- C11b Ti2Pd, Mn-on-Pd substitution, substituted fraction x = 1/9: AM05 (remark: doubtful: it includes the strain energy of another functional's geometry) ΔE_sub 1.1 eV
- Mg2CdHg2Te5 (C222): PET-MAD-S 1.6 (machine-learned potential) shear modulus (VRH average) 10.68 GPa, modulus of elasticity (Hill average) 29.28 GPa, frequency of the highest optical mode at Γ in the computed cell 274.5 cm-1, ΔE_mix vs. I-4m2 Mg2Cd3Te5 and I-4m2 Mg2Hg3Te5 0.698 meV per atom, Poisson's ratio ν_H in the Hill approximation 0.370, aggregate compressional wave velocity V_P 3.005 km/s
- Rb4K8Tl4SeCl15 (Cm): Hartree-Fock maximum local spin moment 0.694 μ_B
- Ti2VFe (P4/mmm), Mn-on-vanadium substitution, substituted fraction x = 1/8: HSE ΔE_sub 0.5 eV